Simulation summary

KZr$_4$N$_5$ (R$\bar{3}$m, no. 166); DFT (PBEsol); magnetization M: 0.00 μB/atom